Within DFT (r2SCAN), ordered Ta₅Ge₁.₅Si₁.₅ (Fmm2) (+2% [100] uniaxial strain, lateral dimensions fixed) is found to have a DOS near E_F (about ±0.4 eV) of 0.356 states/eV per atom, an E_strain of 7.283 meV atom⁻¹ and an applied uniaxial stress (σ > 0 for tension) of 7.161 GPa.
Within DFT (PBE), Ti₃MoSi₈ (C222) (under biaxial strain of -0.5% in the (001) plane) is found to have a DOS near E_F (about ±0.4 eV) of 0.319 states/eV per atom.
Within DFT (PBE), Fe₂Co₂PtNi₇ (Pmm2) is found to have a DOS near E_F (about ±0.4 eV) of 1.054 states/eV per atom, an electron spin polarization in an energy window around E_F of -56.75 % and a maximum spin magnetic moment on a single atom of 2.813 Bohr magnetons.
Within DFT (r2SCAN), ZrNb₂TaSi₈ (C222) is found to have a DOS near E_F (about ±0.4 eV) of 0.269 states/eV per atom.
MnCoPtPd (Pmm2) (-1% strain applied along the [100] axis) was studied in DFT (PBE), where its DOS near E_F (about ±0.4 eV) equals 1.036 states/eV per atom, its maximum spin magnetic moment on a single atom equals 3.600 Bohr magnetons, its E_strain equals 1.112 meV atom⁻¹ and its applied uniaxial stress (σ > 0 for tension) equals -2.417 GPa.
Within RPBE, TiTaNbCo₉ (P4mm) is found to have a DOS near E_F (about ±0.4 eV) of 1.097 states/eV per atom.
Within optB88-vdW, NbSiC2 (P3m1) (P3m1 order with 25% unlike pairs) is found to have a DOS near E_F (about ±0.4 eV) of 0.347 states/eV per atom.
Ta₅TiC₆ (C2/m) (under biaxial strain of -1.2% in the (001) plane) was studied in DFT (PBE), where its DOS near E_F (about ±0.4 eV) equals 0.303 states/eV per atom.
Within DFT (PBE), zeta-Mn₂N (+2.4% [001] uniaxial strain, lateral dimensions fixed) is found to have a DOS near E_F (about ±0.4 eV) of 0.737 states/eV per atom, an electron spin polarization in an energy window around E_F of 2.41 %, a maximum spin magnetic moment on a single atom of 1.953 Bohr magnetons, an E_strain of 5.138 meV atom⁻¹ and an applied uniaxial stress (σ > 0 for tension) of 7.198 GPa. Measurements on unstrained Mn2N (orthorhombic, Pbcn) find an ordered moment of 1.6 μB (for Mn, 120 K).
Within DFT (PBE), Ta2N2PCl (Pc) (-2% biaxial strain in the (010) plane) is found to have a DOS near E_F (about ±0.4 eV) of 0.274 states/eV per atom, an E_strain of 10.84 meV atom⁻¹ and an average in-plane stress (tensile positive) of -6.026 GPa.
Within DFT (PBE), WSiC₂ (Pm) (+1.5% [010] uniaxial strain, lateral dimensions fixed) is found to have a DOS near E_F (about ±0.4 eV) of 0.359 states/eV per atom, an E_strain of 2.808 meV atom⁻¹ and an applied uniaxial stress (σ > 0 for tension) of 5.223 GPa.
Within DFT (r2SCAN), Zr₂TaCo₃ (Cm) (same cell size and shape as Ti₂TaCo₃) is found to have a DOS near E_F (about ±0.4 eV) of 0.718 states/eV per atom.